Simulation summary

[rev-vdW-DF2//r2SCAN+rVV10] bare Co(0001), etch step CCl4(g) → CCl3 (on 2 Co) + Cl (on 3 Co), where the CCl3 is held only through its Cl, with no bond from its C to the surface (CCl4 breaking its C-Cl bond), 0.84 nm² cell (remark: not checked against measurements; a far lower form of the product probably exists; a structure isn't fully relaxed): E(product) − E(separated reactants) = -1.27 eV
[RPBE//rev-vdW-DF2] the reaction C6H6* → cyclo[CCHCHCHCHCH]* + H* on Si-terminated hexagonal MoSi2(10-11) (remark: not checked against measurements): surface reaction energy ΔE, each adsorbate in its own cell = -0.19 eV
[rev-vdW-DF2//r2SCAN+rVV10] hydroxylated wz-ZnO(0001) with 5.6 bridging OH per nm², reaction O-ZnEt* + H2O → O-Zn(OH)* + C2H6 (co-reactant's ligand exchange; following O-H* + ZnEt2 → O-ZnEt* + C2H6; the grafted Zn is bonded to one O and one OH of the surface), cell cross-section 1.08 nm² parallel to the surface (remark: not checked against measurements; the polar slab has an unscreened field): reactant adsorption energy (negative if bound) = -1.12 eV, overall reaction energy, from separated reactants to separated products = -0.90 eV, reaction energy ΔE, separated reactants → adsorbed products (before desorption) = -1.16 eV, desorption energy E_des (gaseous product) = 0.26 eV
[B2GP-PLYP-D3(BJ)//ωB97X-D3(BJ)] gas-phase dissociative ionization e⁻ + CH2FCH=CH2 → allyl + F⁺ + 2 e⁻, parent molecule: 3-fluoropropene, allyl: allyl radical (remark: this method's mean absolute error is over its lab check's limit): minimum energy thermochemically required for the reaction at 0 K = 21.46 eV